Calculated properties

Formula; Method; Shortest bond from adsorbate C to surface Ru [Å]; Shortest bond from adsorbate N to surface Ru [Å]; Longest C-N bond length within the adsorbate [Å]; C-C bond length within the adsorbate [Å]
Ru(10-11) with adsorbed CH3NC(CH3)NCH; rev-vdW-DF2; 2.09; 2.07; 1.46; 1.49